{"formula": "stannite HgCu₂GeS₄", "sg": "I4̄2m", "case": "Pb_Cu center, 1 out of 8", "xc": "SevenNet-0 (machine-learned potential)", "substitution energy [eV]": 0.69}